Q: What does r2SCAN give for CaGa6 in P4/mmm, tetragonal (constrained to the SrGa6 lattice)?
A: The mean distance to the nearest neighbour is 2.602 Å and the mean distance from the Ca site to its 16 nearest neighbours is 3.365 Å.

Q: What does vdW-DF3-opt2 give for In5Ga2N3As4 in R3m?
A: The density of states within about 0.4 eV of the Fermi level is 0.152 states/eV per atom.